[r²SCAN] CdZn2Se3 (cadmium zinc selenide) in P3m1, (11-20) face, t_film = 6.1 Å: E_vac − E_CBM = 3.75 eV